DFT results

Crystal, System, Functional, Remark, Stable charge with the Fermi level at the VBM of Si [e], Stable charge with the Fermi level at the CBM of Si [e]
O interstitial near the Si(001) interface with HfO2, "interface 2 (lower (001) face of Si, against HfO2), 0.6 Å into the Si, coordinated by 2 Si in charge state +2 and by 2 Si in charge state 0", TASK, one site in one model; shallow levels aren't counted, 2, 0.00